Simulation summary

Calculations on CdMg4ZnO6 (Cm) with DFT-r2SCAN yield a mixing energy relative to CdZn5O6 and CdMg5O6 in the Cm structure of -1.869 meV per atom.
Calculations on CdMg3Zn2O6 (Cm) with DFT (LDA) (remark: doubtful: it includes the strain energy of another functional's geometry) yield a mixing energy relative to CdZn5O6 and CdMg5O6 in the Cm structure of -4.677 meV per atom.